Computed values

Ti2W2CrMoCo10 (Imm2) by r²SCAN => net magnetic moment μ 0.38 μB per atom
MnVSb2O8 (Cmmm), (100) surface, 9.7 Å film by r²SCAN => net magnetic moment μ 0.28 μB per atom